hexagonal ZrTi5 (space group P-6m2, #187), +2% uniaxial strain along [11-20]; PET-MAD-S 1.6 (machine-learned potential); energy relative to the unstrained cell 1.296 meV/atom; uniaxial stress, positive in tension 1.498 GPa
MnFe2Co (space group R-3m), -2% uniaxial strain along [11-20]; MEAM (force field); energy relative to the unstrained cell 2.498 meV/atom; uniaxial stress, positive in tension -3.557 GPa
monoclinic ZrPtS4 (space group C2/m, #12), +1.5% biaxial strain in the (100) plane, other dimensions held; optB88-vdW; energy relative to the unstrained cell 4.401 meV/atom; mean in-plane stress, positive in tension 2.175 GPa
Sn2S3Se (space group P3m1), +1.5% biaxial strain in the (0001) plane; PET-OMAD-S+D3(BJ) (machine-learned potential); energy relative to the unstrained cell 4.184 meV/atom; mean in-plane stress, positive in tension 1.976 GPa
trigonal Hf2TiS3Se3 (space group P3m1, #156), +2.4% biaxial strain in the (0001) plane; PBE+D3(BJ); energy relative to the unstrained cell 11.21 meV/atom; mean in-plane stress, positive in tension 3.410 GPa
orthorhombic Sr2HfTiO6 (space group Amm2, #38), +4.5% shear strain between [001] and [100]; MACE-MPA-0 (machine-learned potential); energy relative to the unstrained cell 6.650 meV/atom; shear stress 3.541 GPa
carbon (C), atomically thin sheet, -1% uniaxial strain in its plane, at right angles to a shortest lattice vector; MACE-MPA-0 (machine-learned potential); energy relative to the unstrained cell 2.316 meV/atom; uniaxial stress, positive in tension -2.860 N/m
Ga2AlP3 (space group P3m1), -2% uniaxial strain along [0001]; GFN1-xTB (tight binding); energy relative to the unstrained cell 3.236 meV/atom; uniaxial stress, positive in tension -2.399 GPa
RbBr (space group Pm-3m), +6.75% shear strain between [001] and [110]; PBE; energy relative to the unstrained cell 2.718 meV/atom; shear stress 0.352 GPa
monoclinic Ag5CuSn2 (space group Pm, #6), +3% biaxial strain in the (001) plane; PET-OMat-S (machine-learned potential); energy relative to the unstrained cell 5.186 meV/atom; mean in-plane stress, positive in tension 1.803 GPa
cupric oxide (CuO), atomically thin sheet, +2.4% uniaxial strain in its plane, at right angles to a shortest lattice vector, other dimensions held; MACE-MPA-0 (machine-learned potential) (remark: doubtful); energy relative to the unstrained cell 6.742 meV/atom; uniaxial stress, positive in tension 2.270 N/m
epsilon-iron, +2.25% biaxial strain in the (10-10) plane, other dimensions held; EAM (force field); energy relative to the unstrained cell 11.04 meV/atom; mean in-plane stress, positive in tension 6.389 GPa